Simulation summary

Ca5Cd4Al [P4/mmm] by PET-OMAD-S (machine-learned potential) => Hill-averaged shear modulus GH 19.98 GPa, Young's modulus (Voigt–Reuss–Hill average) 50.74 GPa, elastic stiffness constant C11 49.27 GPa, elastic stiffness constant C12 30.38 GPa, elastic stiffness constant C13 30.34 GPa, elastic stiffness constant C33 49.83 GPa
TaIrCo4 [F-43m], -0.75% biaxial strain in the (001) plane by HISS => calculated energy gap 0.0 eV